* Ca3(AsO4)2(01-12) surface in R-3c: r2SCAN (remark: perhaps lowered by a distortion) surface energy 1.05 J/m^2
* TiTa2C3(0 0 1) surface in Immm: r2SCAN surface energy 1.79 J/m^2
* Ca4Sb2Te(1 0 0) surface in I-42d: r2SCAN+rVV10 surface energy 0.70 J/m^2
* Rh2WO6(11-22) surface in P-31m: PBEsol surface energy 1.45 J/m^2
* KNi2P4 in I4/mmm, (101) surface, no spin: r2SCAN surface energy 0.66 J/m^2
* K3TiS3(0 0 1) surface in Cmce: r2SCAN surface energy 0.21 J/m^2
* Ti4C2Bi3 in Immm, (001) surface: r2SCAN+rVV10 (remark: perhaps lowered by a distortion) surface energy 0.26 J/m^2
* WMoO6 in P21, (001) surface: r2SCAN+U+rVV10 (remark: may be polar) surface energy 1.83 J/m^2
* NbO2(1 1 1) surface in P21/c: r2SCAN surface energy 1.16 J/m^2
* CuMg23Cd7GaO32 in P1, (010) surface: r2SCAN (remark: may be polar) surface energy 1.34 J/m^2
* Ni6GeB2 in Immm, (100) surface, no spin: r2SCAN surface energy 1.83 J/m^2
* TiPt2Zn in Pmmn, (102) surface: r2SCAN surface energy 1.91 J/m^2
* Ba4Sr3LaIr4Ta4O24(1 1 1) surface in P-43m: r2SCAN surface energy 1.10 J/m^2
* Ti4WGe5Sb5(0 0 1) surface in P4/n: r2SCAN surface energy 0.87 J/m^2
* Hf2Ni2AlSb in I-42d, (100) surface, no spin: r2SCAN surface energy 2.05 J/m^2
* La4Ti3O12 in R-3, (11-26) surface: r2SCAN surface energy 1.14 J/m^2
* Nb5N8(0 0 1) surface in Cmm2: r2SCAN surface energy 1.21 J/m^2
* CuCoO2 delafossite(11-20) surface, nonmagnetic calculation: r2SCAN surface energy 1.77 J/m^2
* LiBa2Sr2BiTe3(21-30) surface in P63/mmc: r2SCAN+rVV10 surface energy 0.67 J/m^2
* Na3SrNb4O12(3 1 0) surface in Im-3: r2SCAN surface energy 1.33 J/m^2
* Cs3C14 in P-1, (001) surface: r2SCAN+rVV10 surface energy 0.18 J/m^2
* CsAcO2(10-14) surface in R-3m: r2SCAN+rVV10 surface energy 0.54 J/m^2
* Mo3ON in P-3m1, (01-12) surface: r2SCAN surface energy 2.10 J/m^2
* KPb3SnV3O12(11-20) surface in P-3: r2SCAN surface energy 0.35 J/m^2